* LaAg₂Mg (Fm-3m, cubic), (110) surface, 7.6 Å thin film: DFT (PBEsol) average nearest-neighbour interatomic distance 2.981 Å, z_max − z_min of the slab's atomic positions 5.264 Å, shortest nearest-neighbor distance 2.943 Å
* TaWMo2 (Fm-3m), (110) surface, 9.0 Å film: DFT (PBEsol) average nearest-neighbour interatomic distance 2.669 Å, z_max − z_min of the slab's atomic positions 6.659 Å, shortest nearest-neighbor distance 2.629 Å
* magnesium silicon nitride (R-3m, rhombohedral), (10-10) surface, 4.9 Å thin film: DFT (PBEsol) average nearest-neighbour interatomic distance 1.757 Å, z_max − z_min of the slab's atomic positions 7.513 Å, shortest nearest-neighbor distance 1.628 Å
* Ni2In3, (0001) film, about 10 Å thick, with Al for the outermost In: DFT-LDA average nearest-neighbour interatomic distance 2.487 Å, distance between the outermost atomic planes 8.325 Å, dNN between a substituted site and the rest of the film 2.361 Å
* hcp cobalt, (0001) surface, 11.9 Å thin film: DFT (PBEsol) average nearest-neighbour interatomic distance 2.398 Å, z_max − z_min of the slab's atomic positions 9.837 Å, shortest nearest-neighbor distance 2.390 Å
* NiCo₂Si₆ (Immm, orthorhombic), (100) surface, 5.7 Å thin film: DFT (PBE) average nearest-neighbour interatomic distance 2.307 Å, z_max − z_min of the slab's atomic positions 3.832 Å, shortest nearest-neighbor distance 2.296 Å
* zinc-blende indium(III) antimonide (F-43m, cubic), (110) surface, 7.0 Å thin film: DFT (PBE) average nearest-neighbour interatomic distance 2.869 Å, z_max − z_min of the slab's atomic positions 5.237 Å, shortest nearest-neighbor distance 2.857 Å
* Ru5Pt (Pmmn), (010) surface, 19.3 Å film: r2SCAN meta-GGA average nearest-neighbour interatomic distance 2.612 Å, z_max − z_min of the slab's atomic positions 17.26 Å, shortest nearest-neighbor distance 2.586 Å
* Cs (Fm-3m), (110) surface, 16.1 Å film: DFT (PBEsol) average nearest-neighbour interatomic distance 5.309 Å, z_max − z_min of the slab's atomic positions 13.27 Å, shortest nearest-neighbor distance 5.297 Å
* lead dibromide (Cmce, orthorhombic), sheet, 1 monolayer: rev-vdW-DF2 average nearest-neighbour interatomic distance 3.062 Å, distance between the outermost atomic planes 3.416 Å, lattice constant a 4.402 Å
* CdSe, (110) film, about 8 Å thick, with S for the outermost Se: DFT (PBEsol) average nearest-neighbour interatomic distance 2.573 Å, distance between the outermost atomic planes 5.938 Å, dNN between a substituted site and the rest of the film 2.529 Å
* Pt2Mo-type Ni₂V (Immm, orthorhombic), (110) surface, 10.3 Å thin film: DFT (PBE) average nearest-neighbour interatomic distance 2.463 Å, z_max − z_min of the slab's atomic positions 8.197 Å, shortest nearest-neighbor distance 2.444 Å
* NiTiSi (P4/nmm, tetragonal), (001) surface, 6.2 Å thin film: DFT (PBE) average nearest-neighbour interatomic distance 2.493 Å, z_max − z_min of the slab's atomic positions 3.761 Å, shortest nearest-neighbor distance 2.459 Å
* TiNbO4 (I-4m2), (100) surface, 3.9 Å film: r2SCAN meta-GGA average nearest-neighbour interatomic distance 1.876 Å, z_max − z_min of the slab's atomic positions 2.352 Å, shortest nearest-neighbor distance 1.798 Å
* ordered Ta₀.₅Nb₀.₅C (P-6m2, hexagonal), (11-20) surface, 3.7 Å thin film: r2SCAN meta-GGA average nearest-neighbour interatomic distance 2.053 Å, z_max − z_min of the slab's atomic positions 2.892 Å, shortest nearest-neighbor distance 2.001 Å
* 4H-SnS2 (P63mc), sheet, 4 layers: PBE+D3(BJ) average nearest-neighbour interatomic distance 2.582 Å, distance between the outermost atomic planes 20.50 Å, mean layer spacing 5.846 Å
* InGa4As4Sb (R3m), (11-20) surface, 6.2 Å film: DFT (PBEsol) average nearest-neighbour interatomic distance 2.485 Å, z_max − z_min of the slab's atomic positions 4.926 Å, shortest nearest-neighbor distance 2.425 Å
* ZnCdMg₂O₄ (Cm, monoclinic), (010) surface, 5.1 Å thin film: DFT (PBE) average nearest-neighbour interatomic distance 1.954 Å, z_max − z_min of the slab's atomic positions 3.613 Å, shortest nearest-neighbor distance 1.887 Å
* rubidium graphite (P6/mmm, hexagonal), (10-10) surface, 8.6 Å thin film: DFT (PBE) average nearest-neighbour interatomic distance 1.608 Å, z_max − z_min of the slab's atomic positions 9.214 Å, shortest nearest-neighbor distance 1.428 Å
* WSSe (Imm2, orthorhombic), sheet, 1 monolayer: PBE+D3(BJ) average nearest-neighbour interatomic distance 2.451 Å, distance between the outermost atomic planes 3.410 Å, lattice constant a 3.222 Å, unit-cell parameter b 5.573 Å
* omega-phase titanium, (0001) surface, 13.2 Å thin film: DFT (PBE) average nearest-neighbour interatomic distance 2.703 Å, z_max − z_min of the slab's atomic positions 11.01 Å, shortest nearest-neighbor distance 2.640 Å
* trirutile-type magnesium tantalate, (001) surface, 9.2 Å thin film: DFT (PBEsol) average nearest-neighbour interatomic distance 1.888 Å, z_max − z_min of the slab's atomic positions 8.430 Å, shortest nearest-neighbor distance 1.849 Å
* MoWNb (Cmcm, orthorhombic), (001) surface, 4.6 Å thin film: DFT (PBE) average nearest-neighbour interatomic distance 2.638 Å, z_max − z_min of the slab's atomic positions 2.348 Å, shortest nearest-neighbor distance 2.534 Å
* AlSb (F-43m), (110) surface, 8.7 Å film: r2SCAN meta-GGA average nearest-neighbour interatomic distance 2.659 Å, z_max − z_min of the slab's atomic positions 7.112 Å, shortest nearest-neighbor distance 2.646 Å